Relaxed structures from a DFT study of the gas-phase oxidative addition Ru(chd)(CO)2 + PH3 → RuH(PH2)(chd)(CO)2; chd: 1,3-cyclohexadiene

They can include metastable forms and fragments. Learned potentials proposed many of the starting structures.

A free molecule (8 C, 11 H, 2 O, 1 P and 1 Ru atoms, singlet), relaxed in ωB97X-D3(BJ):
23
pbc="F F F"
Ru -0.062 0.921 0.561
C -1.031 0.734 -1.354
H -1.325 1.645 -1.877
C -1.865 0.155 -0.333
H -2.817 0.61 -0.056
C -1.285 -0.934 0.367
H -1.822 -1.279 1.257
C -0.502 -2.001 -0.374
H -1.218 -2.719 -0.81
H 0.111 -2.562 0.346
C 0.39 -1.382 -1.46
H 1.446 -1.642 -1.286
H 0.138 -1.779 -2.459
C 0.245 0.13 -1.499
H 0.962 0.657 -2.137
C 1.304 2.251 0.407
O 2.12 3.036 0.279
C -0.375 1.043 2.44
O -0.583 1.073 3.56
H -0.935 2.27 0.603
P 1.868 -0.488 1.187
H 2.368 0.223 2.312
H 2.869 0.041 0.327

The reactants' complex (8 C, 11 H, 2 O, 1 P and 1 Ru atoms, singlet), relaxed in ωB97X-D3(BJ):
23
pbc="F F F"
Ru 0.487 -0.962 -0.25
C 0.171 -0.512 1.837
H 0.688 -1.074 2.618
C -1.045 -0.976 1.27
H -1.506 -1.912 1.595
C -1.52 -0.197 0.153
H -2.375 -0.619 -0.387
C -1.526 1.322 0.269
H -1.687 1.762 -0.729
H -2.39 1.642 0.879
C -0.209 1.825 0.885
H -0.403 2.399 1.809
H 0.303 2.524 0.204
C 0.72 0.658 1.198
H 1.724 0.948 1.525
C 2.275 -1.605 -0.077
O 3.36 -1.959 0.044
C -0.106 -2.519 -1.182
O -0.497 -3.438 -1.745
P 0.817 0.353 -2.064
H 0.252 0.019 -3.314
H 2.117 0.638 -2.534
H 0.351 1.684 -2.006

An intermediate (8 C, 11 H, 2 O, 1 P and 1 Ru atoms, singlet), relaxed in ωB97X-D3(BJ):
23
pbc="F F F"
Ru 0.232 -0.715 -0.507
C 0.654 -0.301 1.575
H 1.138 -1.026 2.234
C -0.75 -0.276 1.393
H -1.39 -1.024 1.871
C -1.229 0.643 0.399
H -2.287 0.549 0.131
C -0.677 2.064 0.385
H -0.942 2.543 -0.57
H -1.17 2.658 1.175
C 0.849 2.051 0.584
H 1.137 2.623 1.484
H 1.356 2.537 -0.264
C 1.362 0.622 0.709
H 2.454 0.531 0.707
C 1.735 -1.841 -0.851
O 2.667 -2.48 -1.033
C 0.333 0.293 -2.122
O 0.414 0.994 -3.023
P -1.199 -2.807 -0.487
H -1.098 -3.554 -1.689
H -1.01 -1.567 -1.422
H -2.577 -2.517 -0.677
